Computed values

With r²SCAN+rVV10, we obtain for ZrSe2S [P21/m] an incompressibility of 41 GPa.
Calculations on Tl2Ni3F8 [R-3m] with r²SCAN+U yield an incompressibility of 31 GPa.
With r2SCAN meta-GGA, we obtain for Al₁₆Pt₃Sc₄ [P4/mmm, no. 123] an incompressibility of 109 GPa.
With r2SCAN meta-GGA, we obtain for ordered Sc₄.₅Al₁.₅N [P3̄m1, no. 164] an incompressibility of 93 GPa.
With r2SCAN meta-GGA, we obtain for ordered ScSe₀.₂₅S₀.₇₅ [Cmmm, no. 65] an incompressibility of 100 GPa.
With r2SCAN meta-GGA, we obtain for Ru₇Sc₄Ge₆ [Im3̄m, no. 229] an incompressibility of 175 GPa.
Calculations on ZnK₂Se₂ [Ibam, no. 72] with r²SCAN+rVV10 yield an incompressibility of 27 GPa.
With r2SCAN meta-GGA, we obtain for Ag₆Cu₆La [Immm, no. 71] an incompressibility of 110 GPa.
Calculations on Nb₂ScB₆ [P6/mmm, no. 191] with r2SCAN meta-GGA yield an incompressibility of 265 GPa.
With r²SCAN+rVV10, we obtain for pyrite-type MgSe₂ an incompressibility of 57 GPa.
Calculations on AlZnSbTe [Pmn2₁, no. 31] with r²SCAN+rVV10 yield an incompressibility of 54 GPa.
Calculations on beta′-MoO3 [P21/c] with r²SCAN+U yield an incompressibility of 35 GPa.